r²SCAN+SOC gives In3AlSb2As2 (#5) a harmonic average of the effective mass of holes over crystal directions of 0.064 mₑ.
MS1 predicts that Ba2IrH5 (barium iridium hydride) (#107) (remark: doubtful) has a harmonic average of the effective mass of holes over crystal directions of 1.716 mₑ.